compound	symmetry	system	method	remark	result
gamma-dicalcium silicate	Pnma	(010)-plane biaxial strain: +1.2%	PBEsol	-	energy relative to the unstrained cell 1.809 meV/atom; mean in-plane stress, positive in tension 1.947 GPa
SnGeO4	P21/c	-1.5% biaxial strain in the (100) plane	PBE	-	energy relative to the unstrained cell 5.276 meV/atom; mean in-plane stress, positive in tension -4.841 GPa
WMoS4	-	sheet, -2% uniaxial strain in its plane, at right angles to a shortest lattice vector	Stillinger-Weber (force field)	-	energy relative to the unstrained cell 3.898 meV/atom; uniaxial stress, positive in tension -2.249 N/m
ScInN2	P4/mmm	+2% uniaxial strain along [001]	r²SCAN	-	energy relative to the unstrained cell 3.380 meV/atom; uniaxial stress, positive in tension 4.368 GPa
Ta4CN	P312	(11-20)-plane biaxial strain: -0.8%	PET-MAD-S 1.6 (machine-learned potential)	-	energy relative to the unstrained cell 2.501 meV/atom; mean in-plane stress, positive in tension -3.645 GPa
Sc4In2AlN7	R3m	under uniaxial strain of +0.75% in the [0001] direction	PBE	-	energy relative to the unstrained cell 0.678 meV/atom; uniaxial stress, positive in tension 2.701 GPa
PtNiSi2	Pmc21	+2.4% biaxial strain in the (010) plane	PBE	-	energy relative to the unstrained cell 12.03 meV/atom; mean in-plane stress, positive in tension 5.651 GPa
fluorite cadmium fluoride	Fm-3m	under uniaxial strain of -4.5% in the [110] direction	vdW-DF-C09	-	energy relative to the unstrained cell 5.624 meV/atom; uniaxial stress, positive in tension -3.151 GPa
CaZn2Cu3	Cmmm	under uniaxial strain of -1.5% in the [100] direction	SevenNet-0 (machine-learned potential)	-	energy relative to the unstrained cell 0.585 meV/atom; uniaxial stress, positive in tension -0.769 GPa
Nb3Si	I-4	(001)-plane biaxial strain: -0.75%	SevenNet-0 (machine-learned potential)	-	energy relative to the unstrained cell 1.262 meV/atom; mean in-plane stress, positive in tension -1.587 GPa
ordered AlP0.5As0.5	P-4m2	(001)-plane biaxial strain: +2.4%	optB86b-vdW	-	energy relative to the unstrained cell 8.535 meV/atom; mean in-plane stress, positive in tension 2.580 GPa
CoNiSi4	R-3m	+1.5% uniaxial strain along [11-20], other dimensions held	r²SCAN	doubtful: it includes the strain energy of another functional's geometry	energy relative to the unstrained cell 8.588 meV/atom